Calculated properties

At the r²SCAN level, Au4Ag2Li2Cd [C2/m] shows a mean distance from Li to its 12 nearest neighbours of 2.873 Å and a mean distance from Cd to its 12 nearest neighbours of 2.926 Å. According to GGA-PBEsol, the tetragonal CaCu4Zn4(101) surface [#87] (7.6 Å thin film) has a work function of 4.08 eV.